LDA predicts that Hf8Ni6CuAu (Cm) (remark: doubtful: it includes the strain energy of another functional's geometry) has an energy of mixing from Hf4Ni3Au and Hf4Ni3Cu in the Pm structure of -1.248 meV/atom.

r2SCAN predicts that the (010) surface of LaPdGa2Si (Imm2) (12.6 Å film) has a density of states within about 0.2 eV of the Fermi level of 0.381 states/eV per atom.

HSE06 predicts that the (11-20) surface of TiNbMo$_{4}$Ru$_{2}$ intermetallic (R-3m) (8.8-Å-thick slab) has a density of states within about 0.2 eV of the Fermi level of 0.640 states/eV per atom.

r2SCAN predicts that SrAgCu (I-4m2) has a density of states within about 0.2 eV of the Fermi level of 0.402 states/eV per atom.

PET-OMat-S+D3(BJ) (machine-learned potential) gives ordered W$_{0.5}$Mo$_{0.5}$S$_{0.5}$TeSe$_{0.5}$ (Pm) an energy of mixing from WMoSSe3 and WMoSTe3 in the Pm structure of -1.046 meV/atom.

PBEsol predicts that TbNi2Si2 (terbium nickel silicide) (I4/mmm) has a magnetic moment of 1.21 μB/atom.

r²SCAN+SOC predicts that the (100) surface of scandium aluminum germanide (ScAlGe) (P4/nmm) (3.9-Å-thick slab) has a work function of 4.00 eV.

PET-OMat-S (machine-learned potential) gives Y$_{5}$Sc$_{3}$C$_{2}$N$_{2}$S$_{4}$ (Cm) a formation energy of -1.63 eV/atom.